Computed values

1. amorphous Si2N2O with 1.7 NH2, 3.4 OH and 3.4 NH per nm², Hf atom (bonded to 4 Cl, and to 2 N of the surface) of intact adsorbed HfCl4, coverage 0.85 per nm²: PBEsol ΔSCF on r2SCAN+rVV10 geometries (remark: its lab check passed, but had no case like this; one small patch, and a learned potential made the glass; the surface is metastable, as it has a lower form; its calibration, in a metal, may not carry over; less sure for a transition metal in a compound) binding energy Eb of the hafnium 4f7/2 level with respect to the vacuum level of the surface without adsorbates (calibrated to one measured line) 21.80 eV
2. m-hafnium dioxide, Si incorporated on the Hf sublattice next to Ca incorporated on the Hf sublattice, charge -1, spin 1/2, about C1 symmetry, nucleus: Hf with 7 O at 2.05 to 2.23 Å, 3.1 Å from the atom with the most spin: HSE06 hybrid DFT (remark: this charge is never the stable one; the isotropic part lacks core polarization) ¹⁷⁷Hf principal hyperfine coupling constant (smallest in magnitude) -8.77 MHz, ¹⁷⁷Hf principal hyperfine coupling constant (middle by magnitude) -8.90 MHz, ¹⁷⁷Hf principal hyperfine coupling constant (largest in magnitude) -10.2 MHz